Calculated properties

Crystal & Symmetry & Case & expt. & Method & Remark & Result \\
\hline
ordered Cd$_{0.75}$Mg$_{0.25}$S$_{0.5}$Te$_{0.5}$ & Pmm2, no. 25 & - & - & LMBJ & doubtful & harmonic mean of the directional hole effective masses 0.496 m_e \\
C$_{18}$H$_8$N$_4$S$_2$ & C2/m, no. 12 & - & - & r²SCAN+D3(BJ) & doubtful & harmonic mean of the directional hole effective masses 2.266 m_e \\
Mg$_2$HgC$_3$N$_6$ & C2/m, no. 12 & - & - & r²SCAN & doubtful & harmonic mean of the directional hole effective masses 0.919 m_e \\
AsNO & Cc, no. 9 & - & - & PBEsol & doubtful & harmonic mean of the directional hole effective masses 2.096 m_e \\
C$_2$H$_5$N$_{11}$O$_2$ & P$\bar{1}$, no. 2 & - & - & rVV10 & doubtful & harmonic mean of the directional hole effective masses 8.364 m_e \\
Rb$_2$GeBr$_2$I$_2$ & I4/mmm, no. 139 & - & - & LAK & - & harmonic mean of the directional hole effective masses 0.209 m_e \\
Sr3Bi2 & R-3c & - & - & PBEsol & - & harmonic mean of the directional hole effective masses 0.221 m_e; arithmetic mean of the Voigt and Reuss shear moduli 7.79 GPa; Young's modulus E in the Hill approximation 21.10 GPa; E − E(R$\bar{3}$) 108.2 meV/atom; ν (Hill average) 0.353 \\
Mg$_3$Zn$_2$CdS$_3$Se$_3$ & Cm, no. 8 & - & - & r²SCAN & - & harmonic mean of the directional hole effective masses 0.524 m_e \\
SnGeSi8 & Imm2 & - & - & r²SCAN & - & harmonic mean of the directional hole effective masses 0.199 m_e \\
15R-zinc sulfide & - & +4.5% biaxial strain in the (0001) plane, other dimensions held & unstrained ZnS (phase not stated): hole mass = 0.59 m_e & r²SCAN & - & harmonic mean of the directional hole effective masses 0.435 m_e; strain-induced change in total energy 41.56 meV/atom; ⟨σ$_∥$⟩ (tension positive) 6.973 GPa \\
K2HgTiSe4 & I-42m & - & - & HLE16 & - & harmonic mean of the directional hole effective masses 2.042 m_e \\
potassium oxopentachloromolybdate(V) & I4mm, no. 107 & - & - & r²SCAN & - & harmonic mean of the directional hole effective masses 2.156 m_e; largest local spin magnetic moment μ$_{spin}$ 0.881 μB \\